Calculated properties

Q: What does r2SCAN give for the point defect Si_As in ZB indium(III) arsenide (charge state -1)?
A: The distance from Si to In (the 4 nearest In) is 2.57 Å.